Simulation summary

* CrOF (Pmmn), (001) surface, ending in F over Cr: r²SCAN+U+rVV10 cleavage energy E_cl 28.5 meV/Å^2, direction-averaged surface stress (tensile positive) 0.2 N/m
* 4H-SiC (No. 186), C-site Ba, on the 2b lattice site, (x, y, z) = (1/3, 2/3, 0.44): HSE06 (remark: further charges may be stable) emission FWHM at 300 K for hole capture in charge state +1 0.30 eV